Computed values

r2SCAN predicts that a nearest-neighbor P(Si)–P(Si) pair in beta-Si3N4 (P63/m) (ground-state configuration in each charge state) (remark: the pair may not be bound; not checked against measurements) has a relaxation volume (charge state +2, electron reservoir at the VBM) of -5.6 Å³, a defect relaxation volume in charge state +2 at EF = E_CBM of -1.0 Å³, a dΔE_f/dε for (001) in-plane biaxial strain (positive in tension), q = +2, εF = 0 at the VBM of 109 meV/%, a dE_f/dε for uniaxial stress ∥ [100] (ε > 0 in tension, q = +2, EF = E_VBM, min. over orientations) of 22 meV/% and an upper limit over orientations of the formation energy vs. tensile strain slope, uniaxial stress along [100], charge +2, Fermi energy at the valence band edge of 40 meV/%.
B2GP-PLYP-D3(BJ)//ωB97X-D3(BJ) gives gaseous SF (name: sulfur monofluoride) (remark: not checked against measurements) a vertical ionisation energy (VIE) of 10.20 eV, an E(neutral) − E(anion) with both at the neutral equilibrium geometry of 1.97 eV and an anion vertical electron detachment energy (VEDE) of 2.32 eV.
RPBE on r2SCAN geometries gives Ge substituting for Al at the (110) antiphase boundary in IrAl (Pm-3m) (displacement vector 1/2[1-11], after lateral displacement from the ideal structure) (remark: not checked against measurements; the reference site may not be converged) an E_seg at the site nearest the fault plane, negative for binding of -1.182 eV.
LDA on rescaled PBEsol geometries predicts that the (310) surface of MoSi2 (C11b structure, unreconstructed, vicinal to (110)) (remark: not checked against measurements) has a surface formation energy of 2.86 J/m2.
rev-vdW-DF2 gives B2H6 adsorbed on the clean Pt(111) surface (coverage 0.94 per nm², reacted: split into B2H3 (on Pt) and 3 × H (on Pt), 4 B-H bonds opened) (remark: the same calculation in r2SCAN+rVV10 missed its lab check) an energy change on reactive adsorption of the gas-phase molecule (negative if exothermic) of -2.70 eV.
LAK on r2SCAN geometries gives a Ga atom (neighbours O at 1.79, 1.86 and 1.93 Å; H at 1.63 Å; nearest metal Ga at 3.28 Å; 1.63 Å from the defect) at an O vacancy holding one H (charge 0; as H on metal; the missing O was bonded to 2 Ga and 1 Zn; nearest metals Zn at 1.8 Å, Ga at 1.9 Å, Ga at 1.9 Å, Zn at 3.2 Å and In at 3.3 Å) in InGaZnO4 in the amorphous phase (remark: a learned potential made the glass; it may ionize in a larger cell; this form is never the stable one in HSE06) a site-projected s spin magnetisation (PAW sphere) of 0.004 electrons, a spin-up minus spin-down p occupancy of the atom's PAW sphere of 0.008 electrons and a net spin of d character in the atom's projector augmented-wave sphere of 0.004 electrons.
transition-state theory on optB88-vdW//r2SCAN+rVV10 predicts that the reaction O-H* + HfCl4 → O-HfCl3* + HCl at a full inhibitor layer of (dimethylamino)trimethylsilane (bound by SiMe3(NMe2) + H* → SiC3H9* + C2H7N; 2.7 per nm²), less one molecule per cell, on a-WO3 with 4.1 OH/nm² (W native oxide model) (1.46 nm² slab cell, gas phase at 10 Pa) (remark: not checked against measurements; from a constrained structure, not a true saddle; one patch of a glass that a learned potential made; with estimated vibrations) has an Arrhenius activation energy referenced to the adsorbed state at 250 °C of 1.63 eV, a log10(k/s⁻¹) from the adsorbed state at 250 °C of -2.8 and a log10 γ (γ = reaction probability per collision) at 250 °C of -9.4.
rev-vdW-DF2 predicts that CH2NH2 on W(110) (remark: this method missed its lab check) has a formation energy referenced to gas-phase CH4, NH3 and H2 of -0.24 eV.